Calculated properties

r²SCAN run on Tc8V6Nb17O16 (space group I4/mmm) finished: density = 8.02 g/cm³, energy above competing phases = 36 meV/atom, cohesive energy = 6.59 eV/atom, states at Fermi level = 0.39 per eV per atom
rev-vdW-DF2 run on W2Si3P6Se (space group P3m1) finished: density = 5.26 g/cm³, energy above competing phases = 14 meV/atom
r²SCAN run on SrNb2Si4O14 (space group Pc) finished: density = 3.36 g/cm³, energy above competing phases = 28 meV/atom, cohesive energy = 6.52 eV/atom
r2SCAN+D4 run on HgBi2S4 (space group C2/m) finished: density = 6.91 g/cm³ [observed: HgBi2S4 (grumiplucite, C2/m): density 7.02 g/cm³ (calculated from X-ray cell)]